First-principles data

crystal	space group	case	theory	remark	computed max. energy gap near E<sub>F</sub> [eV]	computed ε(lowest unoccupied) − ε(highest occupied) [eV]
Na<sub>3</sub>NbSe<sub>4</sub>	I-43m	neutral Se vacancy defect, cell size N<sub>atoms</sub> = 32	r2SCAN	doubtful: the run may have ended in a false, metastable or unconverged electronic or spin state	1.209	0.000